Simulation summary

| formula | symmetry | functional | result |
|---|---|---|---|
| ZnThPN | R-3m, no. 166 | r²SCAN | mean Bader basin volume (Th) 19.8 Å³; mean Bader basin volume (Zn) 13.6 Å³; mean Bader basin volume (P) 24.5 Å³; mean Bader basin volume (N) 15.1 Å³ |
| Ac2GeBr2 | P-3m1, no. 164 | r²SCAN+rVV10 | distance to the next valence band 0.00 eV |
| OsMgLaO6 | P312, no. 149 | r²SCAN | formation energy -2.24 eV per atom |
| Tl4CdF6 | R-3c | r²SCAN | theoretical least direct gap 3.76 eV; theoretical band gap with spin-orbit coupling 3.51 eV |